| formula | symmetry | case | theory | remark | result |
|---|---|---|---|---|---|
| Cu3NiPt2 | P-3m1, #164 | biaxially strained by +1% in the (0001) plane | EAM (force field) | - | energy relative to the unstrained structure 2.024 meV atom⁻¹; half-trace of the in-plane stress tensor (compression negative) 2.536 GPa |
| MnSnNP | P3m1 | -1% uniaxial strain along [1-100] | MACE-MPA-0 (machine-learned potential) | - | energy relative to the unstrained structure 0.251 meV atom⁻¹; tension-positive uniaxial stress -0.490 GPa |
| CaTiCo10 | P6/mmm | -3% biaxial strain in the (0001) plane | PET-OMat-S (machine-learned potential) | - | energy relative to the unstrained structure 19.51 meV atom⁻¹; half-trace of the in-plane stress tensor (compression negative) -8.435 GPa |
| MnPd2 | Pnma | +1.5% uniaxial strain along [001] | CHGNet 0.3.0 (machine-learned potential) | doubtful: it relaxed to a cell whose proportions differ from the given one's by over 8% | energy relative to the unstrained structure 0.525 meV atom⁻¹; tension-positive uniaxial stress 0.799 GPa |
| HgCdAsI | R3m, #160 | biaxially strained by -2% in the (0001) plane | PBE | - | energy relative to the unstrained structure 7.605 meV atom⁻¹; half-trace of the in-plane stress tensor (compression negative) -1.692 GPa |
| wurtzite CdS | - | +4.5% [0001]/[1-100] shear strain | Stillinger-Weber (force field) | - | energy relative to the unstrained structure 6.114 meV atom⁻¹; shear stress τ 1.752 GPa |
| Ge3Si | P-6m2, #187 | under uniaxial strain of +3% in the [0001] direction | PBEsol | - | energy relative to the unstrained structure 8.929 meV atom⁻¹; tension-positive uniaxial stress 4.238 GPa |
| GeSiO4 | P21/c, #14 | under uniaxial strain of +0.75% in the [001] direction | PET-MAD-S 1.6+D3(BJ) (machine-learned potential) | - | energy relative to the unstrained structure 0.533 meV atom⁻¹; tension-positive uniaxial stress 2.659 GPa |
| MoW2O9 | P-3m1, #164 | under uniaxial strain of +1.5% in the [0001] direction | r2SCAN | - | energy relative to the unstrained structure 1.810 meV atom⁻¹; tension-positive uniaxial stress 2.985 GPa |
| LaYAl2O6 | R32 | -2.4% biaxial strain in the (0001) plane | PBE | - | energy relative to the unstrained structure 18.53 meV atom⁻¹; half-trace of the in-plane stress tensor (compression negative) -11.58 GPa |
| cuprite Cu2O | - | under uniaxial strain of +4.5% in the [110] direction | PBE | - | energy relative to the unstrained structure 1.772 meV atom⁻¹; tension-positive uniaxial stress 1.034 GPa |
| Mg3CdS2Se2 | Cmm2, #35 | biaxially strained by +1.5% in the (001) plane | PBEsol | - | energy relative to the unstrained structure 1.392 meV atom⁻¹; half-trace of the in-plane stress tensor (compression negative) 0.614 GPa |
| FeMnBa2O6 | P4/mmm, #123 | biaxially strained by +2% in the (001) plane | PET-OMat-S (machine-learned potential) | - | energy relative to the unstrained structure 6.101 meV atom⁻¹; half-trace of the in-plane stress tensor (compression negative) 3.570 GPa |
| SnAu6Ge | Pmm2, #25 | (001) plane strained biaxially by -2.4%, remaining dimensions unchanged | PET-MAD-S 1.6 (machine-learned potential) | doubtful: it relaxed to a cell whose proportions differ from the given one's by over 8% | energy relative to the unstrained structure 19.21 meV atom⁻¹; half-trace of the in-plane stress tensor (compression negative) -7.380 GPa |
| TaLiO3 | Cmcm, #63 | (100) plane strained biaxially by -3%, remaining dimensions unchanged | PBEsol | - | energy relative to the unstrained structure 20.68 meV atom⁻¹; half-trace of the in-plane stress tensor (compression negative) -8.131 GPa |
| CuAu-ordered AlGaAs2 | P-4m2 | +1.5% biaxial strain in the (110) plane | PBE | - | energy relative to the unstrained structure 3.349 meV atom⁻¹; half-trace of the in-plane stress tensor (compression negative) 1.529 GPa |